Simulation summary

PET-OMat-S (machine-learned potential) gives rhombohedral MnZrO3 (space group R3c) (+0.75% biaxial strain parallel to (0001)) a strain energy of 1.172 meV per atom and a half-trace of the in-plane stress tensor (compression negative) of 2.051 GPa.
PET-OMat-S (machine-learned potential) predicts that monoclinic HfWO5 (space group Pm) (+2% (001) biaxial strain, out-of-plane dimension fixed) has a strain energy of 14.47 meV per atom and a half-trace of the in-plane stress tensor (compression negative) of 8.308 GPa.
PET-OMat-S (machine-learned potential) gives trigonal Ba2Li6In (space group P-3m1) (-1.5% [0001] uniaxial strain) a strain energy of 0.367 meV per atom and a uniaxial stress (tension positive) of -0.276 GPa.
DFT-r2SCAN gives tetragonal Cu2CdO4 (space group I41/a) (+3% (001) biaxial strain, out-of-plane dimension fixed) a strain energy of 15.38 meV per atom and a half-trace of the in-plane stress tensor (compression negative) of 7.533 GPa.
WC gives hexagonal K6AsBi (space group P-6m2) (-0.5% biaxial strain parallel to (10-10)) a strain energy of 0.170 meV per atom and a half-trace of the in-plane stress tensor (compression negative) of -0.139 GPa.
PET-OMat-S+D3(BJ) (machine-learned potential) gives tetragonal RbLiSe (space group P4/nmm) (-1.2% [100] uniaxial strain) a strain energy of 0.477 meV per atom and a uniaxial stress (tension positive) of -0.526 GPa.
MACE-MPA-0 (machine-learned potential) gives monoclinic In2Cu2Hf2Se5S (space group Pm) (-1.5% [100] uniaxial strain) a strain energy of 0.371 meV per atom and a uniaxial stress (tension positive) of -0.233 GPa.
PET-OMat-S (machine-learned potential) gives tetragonal CeRu2As2 (space group I4/mmm) (+2% (001) biaxial strain, out-of-plane dimension fixed) a strain energy of 12.85 meV per atom and a half-trace of the in-plane stress tensor (compression negative) of 5.340 GPa.